Calculated properties

With r2SCAN+rVV10 with HSE06 band edges, we obtain for F on I's site in rhombohedral BiI3 (space group R-3) (in equilibrium with the phases into which the crystal would decompose) a formation energy (EF = Eg/2) of 0.62 eV. With r2SCAN with HSE06 band edges, we obtain for a Eu(Mg) center in orthorhombic MgSeO3 (space group #62) (in the growth that favours it most) (remark: further charges may be stable) a formation energy (EF = Eg/2) of 1.50 eV.